Calculated properties

Sr2CaAu4Ga3 intermetallic [P-4m2] by DFT (r2SCAN) -> Young's modulus 47.4 GPa, Poisson ratio 0.37, density 8.68 g/cm³, hydrostatic bulk modulus 61.2 GPa, longitudinal sound speed 3.12 km/s, transverse sound speed 1.41 km/s